Computed values

Ta$_2$HgO$_6$ (Imm2) | AM05 | CBM effective mass: 0.60 mₑ
AlPd$_2$Ta (P4/mmm) | PBEsol (remark: without LO-TO splitting) | highest Γ-point phonon frequency: 302 cm-1